compound & case & functional & remark & result \\
\hline
bare molybdenum (110) substrate & band of the antisymmetric C-H stretch of CH3 bonded to C (the 3rd highest in wavenumber of 3 such; one mode per cell) at the reacting site after the step ZnEt2 → ZnEt* + Et*, 1.1 nm² per periodic cell & r2SCAN+rVV10 & not checked against measurements; the product may have lower forms & IR band intensity per simulation cell (electric field along the surface normal) 31 km/mol \\
Si(001)-2×1 without spectator adsorbates & band of the bend of SiH bonded to two Si and Sn (the higher in wavenumber of 2 such; one mode per cell) at the reacting site before the step H* + H* → H2(g) (at the two atoms of one dimer (Si-H and Sn-H)), 2.4 nm² per periodic cell & PBEsol & not checked against measurements; rough, from few k-points & integrated IR absorption intensity per cell, summed over both in-plane polarisations 420 km/mol \\
SiO$_2$(101) (α-cristobalite, 4.9 single silanols/nm²) & band of the antisymmetric C-H stretch of CH3 bonded to O (6 modes per cell) at the reacting site after the step O-H* + Si(nPr)(OMe)3 → O-Si(OMe)3* + C3H8, 1.6 nm² per periodic cell & PBEsol & not checked against measurements; the product may have lower forms & IR band intensity per simulation cell (electric field along the surface normal) 21 km/mol \\
bare iridium (111) substrate & band of the C-C stretch of CH bonded to two C and Co (mixed with the bend of CH bonded to two C and Co; the higher in wavenumber of 2 such; 2 modes per cell) at the reacting site after the step CoCp(CO)2 → Co(C5H5)(CO)* + CO*, 1.0 nm² per periodic cell & rev-vdW-DF2 & not checked against measurements; the product may have lower forms & IR band intensity per simulation cell (electric field along the surface normal) 0.4 km/mol \\
Ru(0001), with a quarter layer of O in hcp hollows (2×2) & band of the antisymmetric deformation of CH3 bonded to Pt (4 modes per cell) at the reacting site after the step Pt(MeCp)Me3 → Pt(MeCp)Me2* + Me*, 1.0 nm² cell & PBEsol & not checked against measurements; the product may have lower forms & IR band intensity per simulation cell (electric field along the surface normal) 2.0 km/mol \\
hydroxylated monoclinic HfO2(-111), with 2.3 terminal OH and 2.3 bridging OH per nm² & band of the bend of CH bonded to two C and Ru (mixed with the C-C stretch of CH bonded to two C and Ru; the 3rd highest in wavenumber of 6 such; 2 modes per cell) at the reacting site after the step O-H* + RuCp2 → O-Ru(C5H5)* + CpH, 1.3 nm² cell & PBEsol & not checked against measurements; the product may have lower forms; rough, from few k-points & integrated IR absorption intensity per cell, summed over both in-plane polarisations 2.9 km/mol \\
NH$_2$/NH-terminated β-Si$_3$N$_4$(0001) (6.0 NH$_2$ nm⁻², 6.0 NH nm⁻²) & band of the N-H stretch of weakly hydrogen-bonded NH2 bonded to Hf and Si (the lower in wavenumber of 2 such; one mode per cell) at the reacting site after the step N-H* + HfI4 → N-HfI3* + HI, 1.5 nm² per periodic cell & PBEsol & not checked against measurements; the product may have lower forms; rough, from few k-points & integrated IR absorption intensity per cell, summed over both in-plane polarisations 81 km/mol \\
Cl-passivated Ge(100)-2×1 surface made up of Cl–Ge–Ge–Cl dimers & band of the Ge-Cl stretch of Cl bonded to Ge (8 modes per cell), 1.3 nm² per periodic cell & rev-vdW-DF2 & not checked against measurements & IR band intensity per simulation cell (electric field along the surface normal) 56 km/mol \\
hexagonal La$_2$O$_3$(0001) hydroxylated to 10.0 OH groups per nm² & band of the Si-O stretch of O bonded to three La and Si (mixed with the symmetric La-O stretch of O bonded to three La and Si; one mode per cell) at the reacting site after the step O-H* + SiMe3(NMe2) → O-SiMe3* + HNMe2, 1.2 nm² per periodic cell & rev-vdW-DF2 & not checked against measurements; one of several forms of this termination; the product may have lower forms & IR band intensity per simulation cell (electric field along the surface normal) 170 km/mol \\
AlN(10-10), with one OH on each top Al and one H on each top N & band of the bend of OH bonded to Al (mixed with the Al-O stretch of OH bonded to Al; 3 modes per cell) at the reacting site before the step O-H* + SiMe3(NMe2) → O-SiMe3* + HNMe2, 0.9 nm² cell & r2SCAN+rVV10 & not checked against measurements & IR band intensity per simulation cell (electric field along the surface normal) 23 km/mol \\
clean Si$_{0.75}$Ge$_{0.25}$(001)-2×1 & band of the Si-H stretch of SiH bonded to Ge and two Si (one mode per cell) at the reacting site after the step Si2H6(g) → Si2H5* + H* (at the two atoms of one dimer (bare Si and bare Si)), 2.4 nm² per periodic cell & r2SCAN+rVV10 & not checked against measurements; the product may have lower forms & IR band intensity per simulation cell (electric field along the surface normal) 10 km/mol \\
InGaZnO$_4$ (amorphous, surface OH: 6.9 nm⁻²) & band of the O-H stretch of OH bonded to Ga (one mode per cell) at the reacting site before the step O-ZrCl3* + H2O → O-ZrCl2(OH)* + HCl (earlier: ZrCl4 binds at O-H and loses Cl as HCl), 1.2 nm² per periodic cell & PBEsol & not checked against measurements; one small patch, and a learned potential made the glass; other bonds also changed, which the equation doesn't show; rough, from few k-points & integrated IR absorption intensity per cell, summed over both in-plane polarisations 15 km/mol \\
bare aluminum (111) substrate & band of the symmetric Al-N stretch of N bonded to two Al and two C (mixed with the motion of the slab's own bonds; one mode per cell) at the reacting site after the step SiMe3* → SiMe2* + Me* (earlier: SiMe3(NMe2) dissociates at its bond to NMe2), 1.1 nm² per periodic cell & PBEsol & not checked against measurements; the product may have lower forms & IR band intensity per simulation cell (electric field along the surface normal) 1.4 km/mol \\